{"formula": "RuRh8", "case": "(100) film, about 8 Å thick ({110} on the underlying cubic axes), with Co for the outermost Rh", "xc": "r²SCAN", "remark": "doubtful", "density of states within about 0.2 eV of the Fermi energy [states/eV per atom]": 1.141}
{"formula": "ScZrIn", "sg": "P63/mmc", "case": "Pb substituting for In, 1 in 12", "xc": "r2SCAN+SOC", "remark": "doubtful: the cells may differ in a second way, such as a distortion that only some of them made, so their differences needn't come from the stated change", "density of states within about 0.4 eV of the Fermi energy [states/eV per atom]": 1.094}
{"formula": "Sc6Te3SeS2", "sg": "C2/m, no. 12", "case": "(010) face, 5.8 Å thick film", "xc": "GGA-PBEsol", "density of states within about 0.2 eV of the Fermi energy [states/eV per atom]": 0.637}
{"formula": "AlZn3Ca", "sg": "I4mm, no. 107", "case": "(100) face, 10.4 Å thick film", "xc": "DFT-LDA", "vacuum work function [eV]": 4.0}
{"formula": "kesterite-type SnZnCu2Se4", "case": "Te_Cu (site 1 of 2), 1/8 substitution", "xc": "r²SCAN", "unit cell dimension a [Å]": 5.739, "unit-cell parameter c [Å]": 11.57, "avg. dopant–NN distance (4 neighbors) [Å]": 2.852, "atomic volume change ΔΩ/Ω0 [%]": 3.075}
{"formula": "HfPdGe", "sg": "Pnma", "xc": "optB88-vdW", "remark": "doubtful: it includes the strain energy of another functional's geometry", "formation enthalpy [eV atom⁻¹]": -0.8}
{"formula": "Ag2Pd2Sr7", "sg": "Imm2, no. 44", "case": "V_Ag^{0} (8-fold site), 33-atom supercell, elemental reference states", "xc": "r2SCAN+SOC", "remark": "doubtful: it includes the strain energy of another functional's geometry", "E_f [eV]": 0.6}
{"formula": "AlHf3N", "sg": "Cmcm, no. 63", "case": "B_N, 1/6 substitution", "xc": "HSE", "energy of substitution [eV]": 2.5}